Calculated properties

Q: What does HSE06 on r2SCAN geometries give for an O atom (bonded to 2 In and 1 Ga; 3.57 Å from the defect) at interstitial H (charge -1; as H on metal; nearest metals In at 1.7 Å, Ga at 2.8 Å, Ga at 3.5 Å and Zn at 3.7 Å) in low-density amorphous structure of InGaZnO4 at 4.75 grams per cubic centimetre (remark: such values missed their lab check; a learned potential made the glass; usually not the lowest form at this charge)?
A: The quadrupole coupling C_Q of ¹⁷O is 4.90 MHz.